{"compound": "HZO", "space_group": "P2₁, No. 4", "system": "silver atom occupying a zirconium lattice site, an ordered alloy", "method": "r²SCAN", "remark": "the spin is unsure", "local moment on the Ag atom (charge -2, in its PAW sphere) [μB]": 0.47}